Computed values

Within PBEsol, Cu_1 on Rh(110) is found to have a nearest-neighbour distance to Rh at the saddle point for the most facile hop of 2.38 Å, a height h at the TS of the most favorable hop, above the top atom of the clean surface of 1.21 Å, a Bader charge at the transition state for the most favourable hop of 0.14 e and an absolute Hirshfeld spin moment of the adatom at the saddle point of the easiest hop of 0.00 μ_B.